* As2CuGdMg (space group No. 156): DFT-r2SCAN occupied As 4s band center relative to the valence band maximum -11.18 eV, As 4p orbital occupancy per atom 4.4, occupied As 4p band center relative to the valence band maximum -3.07 eV
* CuNaSe3U (space group No. 63): DFT-r2SCAN nearest-neighbour Cu–Se distance 2.41 Å, nearest-neighbour U–Se distance 2.85 Å, nearest-neighbour Na–Se distance 3.12 Å